{"formula": "clean (111) surface of iridium", "case": "surface Ir atom (bonded to 9 Ir, and to P of the adsorbate; 0.1 Å above the adsorbate-free surface's top heavy atom; one of 3 alike) beside reacted PCl3 (split into ClP (on Ir) and 2 × Cl (on Ir)), adsorption density 0.98 nm⁻²", "xc": "r2SCAN ΔSCF on r2SCAN+rVV10 geometries", "remark": "its lab check passed, but had no case like this; other products may be lower", "core-level Ir 4f7/2 binding energy (from the Fermi level, calibrated to one measured line) [eV]": 60.54, "core-level Ir 4f7/2 binding-energy shift (relative to the substrate's own line) [eV]": -0.27, "initial-state part of the Ir 4f7/2 shift (relative to the substrate's own line) [eV]": -0.38, "final-state (screening) part of the Ir 4f7/2 shift (relative to the substrate's own line) [eV]": 0.11}